Sc3AlC in Cmmm, on the lattice of Sc3AlO by HSE06 → average DOS within approximately ±0.2 eV of the Fermi level 0.365 states/eV per atom
hcp Ag in P63/mmc, +1.5% shear strain between [11-20] and [0001] by SCC-DFTB (tight binding) → average DOS within approximately ±0.2 eV of the Fermi level 0.344 states/eV per atom, Fermi velocity averaged over the Fermi surface 11.42 10⁵ m/s, E_strain 0.024 meV/atom, shear stress σs 0.122 GPa
bismuth-I, -1.6% equibiaxial strain in (11-20) by LDA → average DOS within approximately ±0.2 eV of the Fermi level 0.091 states/eV per atom
LaTaSbO in #129 by PBEsol+U → average DOS within approximately ±0.2 eV of the Fermi level 0.581 states/eV per atom
RuPdNi2 in #123, in the unit cell of MnPdNi2 by LDA → average DOS within approximately ±0.2 eV of the Fermi level 1.519 states/eV per atom, Fermi velocity averaged over the Fermi surface 2.890 10⁵ m/s, largest on-site spin moment 0.000 μ_B
CaLu2AlO in #123 by HSE06 → average DOS within approximately ±0.2 eV of the Fermi level 0.404 states/eV per atom, Voigt–Reuss–Hill shear modulus 55.85 GPa, E_Hill 134.4 GPa, elastic tensor component C11 152.7 GPa, elastic tensor component C12 58.71 GPa, elastic tensor component C13 32.10 GPa
TiIr5P in #123, in the unit cell of TiPt5P by mBEEF → average DOS within approximately ±0.2 eV of the Fermi level 0.539 states/eV per atom
ScNi2P2 in P-3m1 by vdW-DF3-opt2 (remark: doubtful: the average over energy may be far from the value at the Fermi level itself, and can even change the other way) → average DOS within approximately ±0.2 eV of the Fermi level 0.775 states/eV per atom